Computed values

A nanosheet of monoclinic MnTa₂S₆ (space group C2/m) (2 layers) was studied in r2SCAN+D3(BJ), where its mean density of states in a window of roughly ±0.2 eV centred on E_F equals 0.286 states/eV per atom, its spin polarisation near the Fermi level equals -57.90 % and its maximum spin magnetic moment on a single atom equals 1.987 Bohr magnetons.

Within r2SCAN, lanthanum-site zirconium in hexagonal La₃HfBi₅ (space group P6₃/mcm) (1 in 12) (remark: doubtful) is found to have a mean density of states in a window of roughly ±0.4 eV centred on E_F of 0.303 states/eV per atom.

Within PBEsol, gallium-site cadmium (site 4 of 4) in orthorhombic ordered GaP₀.₈₇₅As₀.₁₂₅ (space group Fmm2) (1 in 24) (remark: doubtful) is found to have an energy of substitution of 1.30 eV.

Zinc-site cadmium (next to 4 S) in tetragonal ordered ZnS₀.₇₅Te₀.₂₅ (space group P-4m2) (1 in 16) was studied in HSE06, where its theoretical widest DOS gap near the Fermi level E_F equals 2.047 eV and its theoretical occupied-unoccupied gap equals 2.047 eV.

tetragonal TaPtZn₂ (space group P4mm) was studied in r2SCAN+rVV10+SOC, where its V/N equals 14.8 Å³ per atom.

monoclinic Hf₂WAlGa₂ (space group C2/m) was studied in HSE06, where its mean density of states in a window of roughly ±0.4 eV centred on E_F equals 0.417 states/eV per atom, its Hill shear modulus equals 97.86 GPa, its E_Hill equals 243.0 GPa, its maximum zone-centre phonon frequency ω_max of the modelled cell equals 418.8 cm^-1, its excess enthalpy over a mechanical mixture of R-3m Hf₂WAl₃ and R-3m Hf₂WGa₃ equals -8.156 meV atom⁻¹ and its Poisson's ratio (Voigt–Reuss–Hill average) equals 0.241.

monoclinic Rb₂MgZn₂Se₄ (space group C2/m) was studied in PET-OMat-S (machine-learned potential) (remark: without LO-TO splitting), where its highest-frequency Γ mode without LO–TO splitting equals 264 cm^-1.

Within optB88-vdW, the (100) surface of CaMg2Zn9 (space group C2/m) (4.2 Å film) is found to have an electron work function of 3.22 eV.

Within optB88-vdW, the tetragonal Y₃PdAg₂(110) surface (space group P4/mmm) (5.0 Å film) is found to have an electron work function of 3.34 eV.

Within HSE06, the rhombohedral InGeBr₃(10-11) surface (space group R-3) (12.2 Å film) is found to have a theoretical smallest valence-to-conduction band gap at the same k-point of 2.617 eV.

Within r2SCAN, titanium-site sodium in cubic Ti₆Ir₇Al₁₆ (space group Fm-3m) (1 in 6) is found to have a unit-cell edge length a of 12.13 angstrom, an average of the 16 shortest interatomic distances from the doping site of 3.129 angstrom and a relative variation of the volume per atom of 1.182 %.

Within PBEsol, the tetragonal WNi₈(001) surface (space group I4/mmm) (5.3 Å film) is found to have a surface energy γ of 2.92 J/m2.

Within rVV10, tetragonal Hf₂SiAsTe₂ (space group P-4m2) is found to have a V/N of 24.0 Å³ per atom.

Within OFR2, the monoclinic Ga₄BNP₄(010) surface (space group Cm) (7.2 Å film) is found to have an E_vac − E_VBM of 5.11 eV.

Neutral interstitial oxygen in monoclinic Zn₄HfSnO₈ (space group P2/m) (28-atom cell, from the pure elements) was studied in MS-PBEl (remark: doubtful: it includes the strain energy of another functional's geometry), where its formation energy E_f equals 1.52 eV.

Within PBEsol, titanium-site phosphorus in orthorhombic CaTi₂O₄ (space group Cmcm) (8.33% P) is found to have a mean density of states in a window of roughly ±0.4 eV centred on E_F of 0.416 states/eV per atom.